[phonons alone in PBEsol, at 300 K] NbCo2Si2 [I4/mmm]: electron MFP at 300 K = 9.1 nm
[DFT (r2SCAN)] BeZnSn2Sb4 [I-4]: cell volume per atom = 30 Å³ per atom
[DFT (PBEsol)] Mo2TcAl2Si4 [I4/mmm]: ΔE_f = -0.5 eV/atom
[DFT (r2SCAN)] SrCuTeF [P4/nmm]: volumetric mass density = 5.98 g cm⁻³, energy relative to competing phases = 11 meV per atom, cohesive energy per atom = 4.33 eV/atom
[a learned potential, harmonic, on a structure that the potential relaxed and DFT didn't] IBrCl [P-1]: wavenumber of the lowest-lying q = 0 optical phonon computed with an ML potential (negative for an unstable mode) = 41 cm⁻¹, maximum phonon frequency at Γ from a machine-learned interatomic potential (no NAC) = 368 cm⁻¹, lowest vibrational wavenumber among modes that double the unit cell (machine-learned force field, negative when imaginary) = 19 cm⁻¹, most negative phonon frequency (MLIP, 0 if no imaginary modes) = 0 cm⁻¹, maximum phonon frequency (machine-learning potential) = 374 cm⁻¹, average phonon frequency from a machine-learning interatomic potential = 109 cm⁻¹
[r²SCAN+rVV10] Na3BP2 [C2/m]: calculated lowest direct bandgap = 2.13 eV
[r²SCAN+rVV10] Cs2Rb2PtH4 [I4/mmm]: magnetization M = 0.0 Bohr magnetons per atom
[r²SCAN+rVV10] rubidium dichloroiodate [Pnma]: hole effective mass in the heaviest direction = 6.83 m_e, splitting between the top two valence bands at the VBM = 0.24 eV, smallest splitting between the lowest and next conduction bands near the conduction band minimum = 0.00 eV, closest approach in energy of the top valence band to the next lower band around the VBM = 0.00 eV, splitting between the spin-up and spin-down conduction band minima = 0.00 eV, depth of the highest opposite-spin valence state below the valence band maximum = 0.00 eV
[phonons alone in r²SCAN, at 300 K] LiNi2Al4 [P4/mmm]: electron mean free path λ at 300 K (r2SCAN) = 15.2 nm
[hybrid DFT (HSE06)] Sr3HgTa2O9 [P-3m1]: calculated lowest direct bandgap = 4.86 eV
[r²SCAN+rVV10 with independent particles and HSE06's gap, at long wavelengths] TaNbTe2I2 [Cm], gap: HSE06, wavelength: 1064, thickness: 500: independent-particle refractive index in the long-wavelength limit = 3.51, zero-frequency birefringence at the independent-particle level = 0.158
[DFT (r2SCAN)] Cs3Ir2Br9 [P63/mmc]: volumetric mass density = 5.19 g cm⁻³, energy relative to competing phases = -21 meV per atom, cohesive energy per atom = 3.17 eV/atom
[DFT (r2SCAN)] Sc2GeB2 [P-6m2]: calculated bandgap energy = 0.0 eV
[DFT (r2SCAN)] LiAlF4 [P21/c]: ε_inf = 1.98
[PBEsol, Reuss's bound at 300 K] GdMn2B6 [Immm]: Reuss lower bound on the bulk modulus at T = 300 K from GGA-PBEsol = 227.6 GPa
[r²SCAN+U] CoGaO3 [R-3]: cell volume per atom = 9 Å³ per atom
[DFT (r2SCAN)] Na4In2O [Cmmm]: calculated bandgap energy = 0.0 eV
[DFT (r2SCAN)] Sn2WO5 [C2/m]: ΔE_f = -1.8 eV/atom
[r²SCAN with independent particles and HSE06's gap, at 589 nm] YSF [P63/mmc]: double refraction at 589 nm (if that is longer than the direct-gap wavelength) = 0.082, real part of the refractive index at 589 nm (provided the direct gap exceeds the photon energy) = 2.16
[hybrid DFT (HSE06)] CsNbO2F2 [Amm2]: calculated bandgap energy = 4.0 eV
[DFT (PBE)] Ni2GaAl2 [P-3m1]: volumetric mass density = 5.73 g cm⁻³, energy relative to competing phases = 8 meV per atom, cohesive energy per atom = 4.34 eV/atom, DOS(E_F) = 0.28 per eV per atom
[r²SCAN, of the electrons alone, at long wavelengths] Na4Cr2O8·3H2O [Fdd2]: refractive index n = 1.622, birefringence δ = 0.029
[G0W0 with spin-orbit coupling] K2TlAsS3 [P2_13]: calculated bandgap energy = 3.6 eV
[r²SCAN+rVV10] Na11Ni4Ga2Al [P-4m2]: ΔE_f = -0.1 eV/atom